Calculations on 2H-AlN ([0001]–[11-20] shear strain: +1.12%) with DFT (r2SCAN) yield a strain energy of 0.503 meV per atom and a shear stress of 1.381 GPa.
With DFT (r2SCAN), we obtain for Bi2Ni (space group C2/m, monoclinic) (+1.6% uniaxial deformation along [001]) (remark: without LO-TO splitting) a highest phonon wavenumber at q = 0 (without LO–TO splitting) of 214 cm^-1.